Computed values

Formula & Space group & System & Method & Remark & Result \\
\hline
low-density a-InGaZnO4 (ρ = 4.75 g/cm³) & - & O atom (bonded to 3 In and 1 Zn at 1.94 to 2.28 Å), defect-free, quenched sample 1 & LAK on r²SCAN geometries & such values missed their lab check; a learned potential made the glass & NQCC C_Q for ¹⁷O 3.06 MHz \\
Co_5 cluster on the clean Ti-terminated TiN(111) surface & - & lowest form found, unreacted with the surface & GGA-PBEsol & the same calculation in r2SCAN+rVV10 missed its lab check; the slab's magnetism may be an artefact & E_form per atom (vs. bulk metal) 0.38 eV; average binding energy per atom of the supported cluster, free-atom reference (positive = bound) 5.44 eV; binding energy relative to separate adsorbed clusters of 3 and 2 atoms (positive if bound) 0.73 eV \\
wurtzite aluminum nitride & #186 & C_{i} center, charge -2, Cs symmetry, local vibrational mode: the highest of 2 & r2SCAN meta-GGA & - & ¹²C→¹³C isotope shift of the harmonic frequency for the defect's C atom -25.8 cm^-1; harmonic ¹⁴N → ¹⁵N isotope shift for an N atom 1.53 Å from the defect C atom -11.7 cm^-1 \\
a-SiO2 with an OH site density of 4.1 sites/nm² & - & MoCl5 adsorbed on a full inhibitor layer of 1,2,4-triazole (bound by triazole + OH* → C2H2N3* + H2O; 3.4 per nm²), 1.45 nm² cell & optB88-vdW//r²SCAN+rVV10 & not checked against measurements; one patch of a glass that a learned potential made; the slab has a lower form & ΔE_ads for the molecularly adsorbed state (negative = stable) -1.56 eV \\